Calculated properties

According to LDA (VWN), Ag_In in rhombohedral Ga1 In3 Rh3 (No. 166) (16.7% Ag substitution) has an electronic DOS in a window of about ±0.4 eV centered on the Fermi energy of 0.474 states/eV per atom. At the PET-OMat-S (machine-learned potential) level, monoclinic In1 Pt2 Sb1 Sr1 (No. 11) (remark: without LO-TO splitting) shows a highest-frequency Γ mode without LO–TO splitting of 175 cm-1. At the DFT-PBEsol level, cubic Al1 Cu1 Rh1 Sc1 (No. 216) shows a V/N of 14.6 Å³/atom. According to BEEF-vdW, cubic Ca6 Ge1 O2 Si1 (No. 225) has a Debye temperature ΘD from the average sound velocity of 484.6 K. At the DFT (r2SCAN) level, hexagonal Ni6 Pt1 Sn1 (No. 187) shows an electronic DOS in a window of about ±0.4 eV centered on the Fermi energy of 1.095 states/eV per atom, a degree of spin polarisation around EF of -56.58 % and a maximum local spin moment of 0.569 μ_B. According to hybrid DFT (HSE06), trigonal Pb6 S2 Se3 Te1 (No. 164) has a calculated widest band gap in the vicinity of the Fermi level of 0.826 eV and a calculated energy separation between the highest filled and lowest empty states of 0.826 eV. According to hybrid DFT (HSE06), triclinic Au1 Ca1 In4 Ir1 Sr1 (No. 1) has a V/N of 24.1 Å³/atom. According to r²SCAN+SOC, orthorhombic Au5 Ca1 Ge2 (No. 71) has an electronic DOS in a window of about ±0.4 eV centered on the Fermi energy of 0.316 states/eV per atom. At the SOGGA11 level, Sn_Si (next to 5 Si, 1 Ta and 4 W) in tetragonal Mo2 Si10 Ta1 W2 (No. 139) (5% Sn substitution) shows an electronic DOS in a window of about ±0.4 eV centered on the Fermi energy of 0.186 states/eV per atom. At the hybrid DFT (HSE06) level, the (001) surface of Tl2ZnF4 (I4/mmm) (20.7 Å film) shows an ionization energy of 6.76 eV. According to PBEsol+DMFT, Se_S (next to 1 Cr and 2 Sb) in triclinic Cr1 S6 Sb2 (No. 2) (substitution level 1/24) has a largest long-lived d-shell local moment in the paramagnetic state of 2.930 μ_B and a largest equal-time local magnetic moment of any d shell of 3.206 μ_B. At the DFT-PBEsol level, V_Ge^{×} (site 1 of 6) in trigonal Ge6 Si5 Sn5 (No. 156) (64 atoms per supercell) shows an electronic DOS in a window of about ±0.4 eV centered on the Fermi energy of 0.171 states/eV per atom.